{"formula": "3C-SiC (space group F-43m) doped with 3.0×10²¹ cm⁻³ Al occupying 6.25% of the C sites", "case": "periodic array of neutral dopants, at the undoped r2SCAN lattice, no spin-orbit coupling", "xc": "HSE06 on r2SCAN geometries", "remark": "not checked against measurements", "shift on doping of the lowest level into which the conduction band edge splits (minority spin) [eV]": -0.253, "spectral weight of the lowest level into which the conduction band edge splits (minority spin) [%]": 27, "shift on doping of the second-lowest level into which the conduction band edge splits (minority spin) [eV]": 0.170, "spectral weight of the second-lowest level into which the conduction band edge splits (minority spin) [%]": 66}
{"formula": "gaseous MnMe", "case": "name: methylmanganese", "xc": "r2SCAN-D4//ωB97X-D3(BJ)", "remark": "not checked against measurements; a ground state's spin is unsure", "adiabatic ionization energy [eV]": 6.56, "vertical electron affinity [eV]": 0.73, "adiabatic electron affinity [eV]": 0.75}
{"formula": "Σ75 (7-51)[11-2] symmetric tilt grain boundary in CsCl-type RhAl", "xc": "r2SCAN meta-GGA", "radius of the largest interstitial hole, to the nearest nucleus [Å]": 2.24}
{"formula": "pair of neutral Cl and Ni atoms in vacuum", "case": "lowest electronic state found", "xc": "scalar-relativistic r2SCAN", "highest occupied orbital energy (1.8 Å apart) [eV]": -5.00}
{"formula": "a-HfO2 with an OH site density of 6.7 sites/nm²", "case": "reaction [C6H5N]H* + Hf(NEtMe)4 → [C6H5N]Hf(NEtMe)3* + HNEtMe (Hf(NEtMe)4 = tetrakis(ethylmethylamido)hafnium) at a full inhibitor layer of aniline (bound by aniline + OH* → C6H6N* + H2O; 4.2 per nm²), less one molecule per cell,, 1.19 nm² cell", "xc": "r2SCAN+rVV10", "remark": "not checked against measurements; one patch of a glass that a learned potential made", "transition-state energy (relative to the separated reactants) [eV]": 0.14, "reaction energy (from the separated reactants to the adsorbed products) [eV]": -0.04, "reaction energy (from the separated reactants to the separated products) [eV]": 0.18}
{"formula": "a-InGaZnO4 model prepared by cooling at 3 K/ps", "case": "O atom (neighbours Ga at 1.78 Å (which has 4 O), Zn at 1.98 Å (4 O), In at 2.08 Å (6 O); 3.25 Å from the defect) at an O vacancy holding one H (charge -1; as H on metal; the missing O was bonded to 2 Ga and 2 Zn; nearest metals Zn at 1.3 Å, Zn at 1.6 Å, Ga at 2.3 Å, In at 2.8 Å and Ga at 3.2 Å)", "xc": "r2SCAN meta-GGA", "remark": "such values missed their lab check; a learned potential made the glass; it may ionize in a larger cell; metals trap two of the electrons, and in HSE06 such forms are almost never as stable as charge +1", "quadrupole coupling C_Q of ¹⁷O [MHz]": 4.76, "field-gradient asymmetry η": 0.50}
{"formula": "Cu", "sg": "Fm-3m", "case": "Zr-N pair (Zr on Cu's site and interstitial N), 108-site supercell", "xc": "RPBE on rescaled r2SCAN geometries", "remark": "not checked against measurements; only an order of magnitude, with no vibrational entropy", "log10 of the equilibrium pairing constant (the pairs' concentration over the product of the lone atoms', all per host atom, in dilute solution at 100 °C)": 16.7, "log10 of the equilibrium pairing constant (the pairs' concentration over the product of the lone atoms', all per host atom, in dilute solution at 400 °C)": 9.6}
{"formula": "Pd at the coincidence interface of Mo(001) with TiN(001)", "case": "one solute atom per 0.79 nm², matched at 8:9 surface cells, rotated by 45°, TiN strained by -0.7% and -0.7%", "xc": "r2SCAN meta-GGA", "remark": "not checked against measurements; an idealized interface, with no sites tried inside the TiN", "segregation energy from a substitutional site in bulk Mo (negative if bound) (most stable site) [eV]": -2.66}
{"formula": "galena (lead(II) sulfide)", "sg": "Fm-3m, cubic", "case": "Sn atom occupying a Pb lattice site", "xc": "r2SCAN+rVV10", "distance from the Sn atom to its nearest neighbour, S (charge +2) [Å]": 2.59, "displacement of the Sn atom from the lattice site (charge +2) [Å]": 0.01}
{"formula": "alpha-Al2O3", "sg": "R-3c", "case": "Mg on Al's site, in its lowest form at each charge", "xc": "DD-r2SCAN", "remark": "not checked against measurements", "relaxation volume (charge -1, Fermi level at the valence band top) [Å³]": 4.5, "relaxation volume (charge -1, Fermi level at the conduction band bottom) [Å³]": -3.6, "slope of the formation energy with tensile biaxial strain in the (001) plane (charge -1, Fermi level at the valence band top) [meV/%]": -215, "slope of the formation energy with tensile strain under uniaxial stress along [100] (charge -1, Fermi level at the valence band top) [meV/%]": -76}
{"formula": "gaseous TiBr", "case": "name: titanium monobromide", "xc": "ωB97X-D3(BJ)", "Hirshfeld charge on the Ti atom [e]": 0.29, "Hirshfeld charge on the Br atom [e]": -0.29, "Hirshfeld spin population on the Ti atom": 2.94, "Hirshfeld spin population on the Br atom": 0.06}
{"formula": "gaseous Zr(O)H", "case": "name: hydridooxozirconium", "xc": "ωB97M-V//ωB97X-D3(BJ)", "Zr 5s share of the orbital emptied by vertical ionization [%]": 50, "Zr 4d share of the orbital emptied by vertical ionization [%]": 41, "share of the orbital emptied by vertical ionization that lies outside the free atoms' occupied shells [%]": 7, "root-mean-square radius of the orbital emptied by vertical ionization [Å]": 1.8}
{"formula": "B2 nickel monoaluminide", "sg": "Pm-3m, cubic", "case": "Co atom occupying a Ni lattice site", "xc": "r2SCAN meta-GGA", "remark": "not checked against measurements", "isotropic principal value of the elastic dipole (positive if it expands the crystal) [eV]": 0.2}
{"formula": "CsCl-type CaHg", "case": "r2SCAN structure", "xc": "LAK", "ballistic conductance per area (across the (001) plane) [×10¹⁵ S/m²]": 0.608, "ballistic conductance per area (across the (110) plane) [×10¹⁵ S/m²]": 0.727, "ballistic conductance per area (across the (111) plane) [×10¹⁵ S/m²]": 0.793}
{"formula": "bare TiN(100)", "case": "reaction [CHO2]* + MoO2Cl2 → Cl* + [CHO2]MoO2Cl* at a full inhibitor layer of HCOOH (bound by HCOOH → CHO2* + ½ H2; 5.6 per nm²), less one molecule per cell,, 1.78 nm² cell", "xc": "r2SCAN+rVV10", "reacting Mo-O distance at the transition state [Å]": 2.07, "reacting Cl-Ti distance at the transition state [Å]": 3.26, "reacting Mo-Cl distance at the transition state [Å]": 2.35, "reacting O-Ti distance at the transition state [Å]": 3.59}
{"formula": "dissociative ionization of gas-phase RuH2(CO)4 by electron impact to give RuH(CO)4⁺ + H + 2e⁻", "xc": "r2SCAN-D4//ωB97X-D3(BJ)", "remark": "not checked against measurements", "thermochemical threshold energy at 0 K [eV]": 10.16}